Computed values

[PBEsol, on the structure from r²SCAN+U, of the electrons alone, at long wavelengths] BaPb3Fe2Nb2O12 in P42nm: n (PBEsol) = 2.782, birefringence Δn calculated with PBEsol = 0.131
[PBEsol, on the structure from r²SCAN+U, of the electrons alone, at long wavelengths] GeMnO5Ti in P-1: n (PBEsol) = 2.361, birefringence Δn calculated with PBEsol = 0.205
[PBEsol, on the structure from r²SCAN+rVV10, of the electrons alone, at long wavelengths] Mn7S10Sb2 in C2/m: n (PBEsol) = 3.952, birefringence Δn calculated with PBEsol = 0.673
[PBEsol, on the structure from r²SCAN+U, of the electrons alone, at long wavelengths] CoO8SnTa2 in Cmmm: n (PBEsol) = 2.519, birefringence Δn calculated with PBEsol = 0.248
[PBEsol, on the structure from r²SCAN, of the electrons alone, at long wavelengths] Au3GdO6 in P-3m1: n (PBEsol) = 2.556, birefringence Δn calculated with PBEsol = 0.571